Simulation summary

CuMgAs2O7 (P21/c) by r2SCAN -> energy above the convex hull 3 meV/atom, E_coh per atom 4.43 eV per atom, D_calc 4.41 g/cm^3
Fe9Rh7 (Pm-3m, #221) by r2SCAN -> shortest Fe–Fe bond length 2.55 Å, closest Fe–Rh contact distance 2.57 Å
C3H3KO3 (P21/c) by r²SCAN+rVV10 -> b-axis hole effective mass 9.9 m_0, hole mass 29° off the bc-plane normal 14 m_0, effective hole mass 19° away from the [10−1] direction 36 m_0
Cu8GaMg3 (R3m, #160) by r2SCAN -> Cu 3d contribution to N(EF) in states per eV per Cu atom 0.12, Ga 4s contribution to N(EF) in states per eV per Ga atom 0.077, Ga 4p contribution to N(EF) in states per eV per Ga atom 0.94